First-principles data

crystal	space group	case	functional	remark	result
BaCu2O2	I41/amd	+6.75% shear strain between [001] and [100]	PBEsol	-	energy relative to the unstrained structure 3.947 meV atom⁻¹; τ 1.196 GPa
Pb3MgSe2Te2	R3m	+2% biaxial strain in the (10-10) plane, other dimensions held	SevenNet-0 (machine-learned potential)	-	energy relative to the unstrained structure 7.288 meV atom⁻¹; average of the two in-plane principal stresses (tension taken as positive) 1.840 GPa
Mg3ZnO4	R-3m	+1.6% uniaxial strain along [1-100], other dimensions held	rigid-ion Morse (force field)	-	energy relative to the unstrained structure 2.274 meV atom⁻¹; uniaxial stress (tension positive) 4.771 GPa
palladinite (PdO)	-	+3% uniaxial strain along [001], other dimensions held	LDA	-	energy relative to the unstrained structure 12.77 meV atom⁻¹; uniaxial stress (tension positive) 11.04 GPa
Al2BAs3	Imm2	-0.5% biaxial strain in the (100) plane	PBEsol+D3	-	energy relative to the unstrained structure 0.696 meV atom⁻¹; average of the two in-plane principal stresses (tension taken as positive) -1.087 GPa
AgCuHgGeSe4	I-4	+0.5% biaxial strain in the (100) plane	LDA	-	energy relative to the unstrained structure 0.126 meV atom⁻¹; average of the two in-plane principal stresses (tension taken as positive) 0.173 GPa
In4GaAsSb4	Imm2	-1.2% biaxial strain in the (001) plane	LDA	-	energy relative to the unstrained structure 2.039 meV atom⁻¹; average of the two in-plane principal stresses (tension taken as positive) -0.883 GPa
ZrPtGa	P63/mmc	+1.5% uniaxial strain along [11-20]	PBEsol	doubtful	energy relative to the unstrained structure 2.773 meV atom⁻¹
orthorhombic NiGe	-	-3% biaxial strain in the (001) plane, other dimensions held	MACE-MPA-0 (machine-learned potential)	-	energy relative to the unstrained structure 26.09 meV atom⁻¹; average of the two in-plane principal stresses (tension taken as positive) -11.06 GPa
LaAuSe2	C2/m	-3% biaxial strain in the (001) plane, other dimensions held	PBEsol	-	energy relative to the unstrained structure 17.00 meV atom⁻¹; average of the two in-plane principal stresses (tension taken as positive) -3.361 GPa
Sr2ZnTe2F2	P-4m2	+3.6% biaxial strain in the (100) plane	SevenNet-0+D3(BJ) (machine-learned potential)	-	energy relative to the unstrained structure 13.30 meV atom⁻¹; average of the two in-plane principal stresses (tension taken as positive) 2.511 GPa
RuCoNiAl3	P4mm	-2% biaxial strain in the (001) plane	PBEsol	-	energy relative to the unstrained structure 10.36 meV atom⁻¹; average of the two in-plane principal stresses (tension taken as positive) -7.033 GPa
BaIn2TeSe3	C2	-1% biaxial strain in the (100) plane	rev-vdW-DF2	-	energy relative to the unstrained structure 0.998 meV atom⁻¹; average of the two in-plane principal stresses (tension taken as positive) -0.481 GPa
In2Al4P3As3	P3m1	+2% biaxial strain in the (0001) plane, other dimensions held	PBEsol	-	energy relative to the unstrained structure 9.727 meV atom⁻¹; average of the two in-plane principal stresses (tension taken as positive) 3.210 GPa
half-Heusler ScPdSb	F-43m	+1% biaxial strain in the (001) plane	PBEsol	-	energy relative to the unstrained structure 1.979 meV atom⁻¹; average of the two in-plane principal stresses (tension taken as positive) 1.579 GPa
Zn2SSe	I-42d	-1% biaxial strain in the (110) plane	Stillinger-Weber (force field)	-	energy relative to the unstrained structure 2.000 meV atom⁻¹; average of the two in-plane principal stresses (tension taken as positive) -1.501 GPa
Be6S5O	P31m	+0.8% biaxial strain in the (0001) plane	PBEsol	-	energy relative to the unstrained structure 1.240 meV atom⁻¹; average of the two in-plane principal stresses (tension taken as positive) 2.021 GPa
3R-WS2	R3m	+4.5% shear strain between [11-20] and [0001]	GFN1-xTB (tight binding)	doubtful: it relaxed to a cell whose proportions differ from the given one's by over 8%	energy relative to the unstrained structure 1.536 meV atom⁻¹; τ 0.643 GPa
w-BN	P63mc	+2.25% shear strain between [1-100] and [11-20]	LDA	-	energy relative to the unstrained structure 3.839 meV atom⁻¹; τ 9.476 GPa
LaNbO4	I41/a	+0.8% biaxial strain in the (001) plane	r2SCAN+SOC	-	energy relative to the unstrained structure 1.389 meV atom⁻¹; average of the two in-plane principal stresses (tension taken as positive) 1.944 GPa
GeSi5	Imm2	+3% uniaxial strain along [001], other dimensions held	MACE-MPA-0 (machine-learned potential)	-	energy relative to the unstrained structure 7.260 meV atom⁻¹; uniaxial stress (tension positive) 3.732 GPa
Cs2SeI4	I4/mmm	+3% biaxial strain in the (001) plane	r2SCAN+D4	-	energy relative to the unstrained structure 3.530 meV atom⁻¹; average of the two in-plane principal stresses (tension taken as positive) 0.347 GPa
Ga3Al2As3P2	Cm	+1.5% shear strain between [001] and [010]	MACE-MPA-0 (machine-learned potential)	-	energy relative to the unstrained structure 0.821 meV atom⁻¹; τ 0.783 GPa
Ga2AlNP2	P3m1	+1% biaxial strain in the (0001) plane	PBEsol+D3	-	energy relative to the unstrained structure 2.189 meV atom⁻¹; average of the two in-plane principal stresses (tension taken as positive) 1.947 GPa